Simulation summary

At the r2SCAN + a Boltzmann size-effect model level, MgIn [P4/mmm] ((111) top surface, current along [1-10], single crystal with fully diffuse surfaces) (remark: not checked against measurements; its bulk resistivity comes from a calculation that missed its lab check) shows an electrical resistivity as a 5 nm thin film at 295 K of 17.8 uOhm cm, an electrical resistivity as a 10 nm thin film at 295 K of 11.3 uOhm cm and an electrical resistivity as a 20 nm thin film at 295 K of 7.99 uOhm cm.
At the r2SCAN level, Cl on Si's site in diamond cubic Si [Fd-3m] (in its lowest form at each charge) (remark: the spin is unsure) shows a donor level (0/1+) above E_v of 0.47 eV, a ∂(ε(+1/0) − E_VBM)/∂P of 8 meV/GPa and a pressure derivative of the (+1/0) level depth below the conduction-band minimum of -25 meV/GPa.
According to rev-vdW-DF2, Me-amd* + SiI* formation from SiIN(C(CH3)(NCH3))(CH3)* on (111)-oriented, Si-terminated NiSi2 (Me-amd: N,N'-dimethylacetamidinate) (remark: a lower path, on which other bonds change too, may exist) has a r(N···Si) of the scissile bond in the transition structure of 2.81 angstrom, an imaginary frequency of the transition state (magnitude, rigid slab) of 84 cm^-1, a net Bader charge of the adsorbate at the transition state of -0.69 e and a ZPE correction to the forward barrier of -0.06 eV.
According to HSE06 ΔSCF on r2SCAN+rVV10 geometries, a surface Si atom (bonded to 3 N, and to F of the adsorbate; 1.9 Å below the adsorbate-free surface's top heavy atom) beside reacted XeF2 (split into Xe (with no bond to the surface) and 2 × F (on Si)) on amorphous Si3N4 with 4.3 NH2 and 4.3 NH per nm² (coverage 0.86 per nm²) (remark: its lab check passed, but had no case like this; one small patch, and a learned potential made the glass; the surface is metastable, as it has a lower form; other products may be lower) has a Si 2p3/2 binding energy (referenced to the vacuum level of the adsorbate-free surface, calibrated to one measured line) of 106.40 eV and a Si 2p3/2 binding energy shift relative to the substrate peak of 1.13 eV.
At the ωB97M-V//ωB97X-D3(BJ) level, the gas-phase dissociation MgCl(NEt2)⁺ → MgCl + NEt2⁺ (rearranged) (remark: not checked against measurements) shows a ΔE_diss(0 K) of 0.75 eV.
At the transition-state theory on rev-vdW-DF2//r2SCAN+rVV10 level, SiH2I2 adsorbed on a full inhibitor layer of butanethiol (bound by BuSH → C4H9S* + ½ H2; 6.1 per nm²), less one molecule per cell, on bare Cu(111) surface (1.48 nm² cell, gas at 10 Pa) (remark: not checked against measurements; with estimated vibrations) shows a common logarithm of the fraction of sites occupied by the intact molecule at equilibrium at 400 °C, disregarding reactions of -8.8.
At the ωB97X-D3(BJ) level, gaseous SiMe3(NEt2)⁺ (doublet, cation of: (diethylamino)trimethylsilane) shows a q_Hirshfeld(Si) of 0.46 e, a Hirshfeld charge per methyl ligand of -0.01 e, a diethylamido (NEt2) Hirshfeld group charge of 0.57 e, a Hirshfeld spin density on Si of 0.03, a lowest methyl ligand spin population (Hirshfeld) of 0.00 and a maximum Hirshfeld spin population on a single CH3 ligand of 0.03.
According to harmonic transition-state theory on r2SCAN+rVV10//rev-vdW-DF2, the reaction CHC* → C2* + H* on Ni-terminated δ-Ni2Si(100) (axes b < a < c) (remark: the same calculation in rev-vdW-DF2 missed its lab check on barriers) has a lg(k_fwd/s⁻¹) at 200 °C of 4.9, a lg(k_fwd/s⁻¹) at 300 °C of 6.2, a lg(k_fwd/s⁻¹) at 400 °C of 7.1 and a log10 of the reverse reaction rate per site in s⁻¹ at unit coverages and 300 °C of 8.4.
According to harmonic transition-state theory on optB88-vdW//rev-vdW-DF2, *CH3C(C)C(C)CH2 + *O → *CH3C(C)C(C)CH + *OH on Ru(10-11) (remark: the same calculation in rev-vdW-DF2 missed its lab check on barriers) has a common logarithm of the rate constant of the forward reaction in s⁻¹ per site, at 200 °C and unit coverages of -5.6, a common logarithm of the rate constant of the forward reaction in s⁻¹ per site, at 300 °C and unit coverages of -2.3, a common logarithm of the rate constant of the forward reaction in s⁻¹ per site, at 400 °C and unit coverages of 0.0 and a log10 of the reverse reaction rate per site in s⁻¹ at unit coverages and 300 °C of 3.0.
According to ωB97M-V/SMD//B3LYP-D4 with no outer waters, aqueous CH3O3S⁻ (singlet; ligand, in any protonation state: methanesulfonate) has an energy of the highest occupied molecular orbital of -9.793 eV, a lowest unoccupied MO energy (orbital may be spatially diffuse) of 1.113 eV, a continuum solvation free energy ΔG_solv of -288.1 kJ/mol and a μ (center-of-mass origin) of 5.96 D.
At the r2SCAN+rVV10//rev-vdW-DF2 level, the reaction SiHBr2* → SiHBr* + Br* on Si-terminated NbSi2(10-12) (remark: the same calculation in rev-vdW-DF2 missed its lab check; no saddle, as the path falls straight to the products; the top lies below the separated reactants or products) shows a ΔE_max of the proposed path vs. adsorbed reactant of -0.07 eV.
According to ωB97M-V//r2SCAN+rVV10, the reaction SiMe3(NMe2) → SiMe3* + NMe2* (SiMe3(NMe2) = (dimethylamino)trimethylsilane) on hydroxylated m-ZrO2(-111), bridging OH coverage 4.5 nm⁻² (1.33 nm² cell) (remark: r2SCAN+rVV10 missed its lab check on barriers; the saddle may be that of another motion) has a transition-state energy relative to the separated reactants of 0.08 eV.